formula; space group; experiment; functional; result
V2O5; Cmm2; "V2O5 (Pmmn): cohesive energy 5.68 eV per atom (atomization enthalpy at 298 K, from measured heats, thermochemical cycle); V2O5 (orthorhombic, Pmmn): density 3.35 g/cm³"; DFT-r2SCAN; "density 3.45 g/cm³; energy above competing phases 35 meV/atom; cohesive energy 5.80 eV/atom"
tetratantalum hafnium pentacarbide (HfTa4C5); I4/mmm; -; DFT-r2SCAN; net magnetic moment 0.00 μB per atom
Y2TeSe3; Imm2; -; DFT-r2SCAN; net magnetic moment 0.00 μB per atom
CsInTe2; I4/mcm; -; DFT-HSE06; calculated least direct gap 2.42 eV